PBE0 run on galena (PbS) (Fm-3m) finished: formation energy = -0.6 eV/atom; vs observed: formation enthalpy -0.518 eV/atom (298 K)